- NH₂/NH-terminated amorphous Si₃N₄ (4.3 NH₂/nm², 4.3 NH/nm²), reaction WF6 → WF5* + F* at a full inhibitor layer of acetic acid (bound by AcOH + NH2* → C2H3O2* + NH3; 4.3 per nm²), A = 1.16 nm² per cell: r2SCAN+rVV10 (remark: one patch of a glass that a learned potential made; the slab has a lower form) reacting W-N distance at the transition state 2.87 Å, reacting F-Si distance at the transition state 3.21 Å, reacting W-F distance at the transition state 1.86 Å, reacting N-Si distance at the transition state 1.78 Å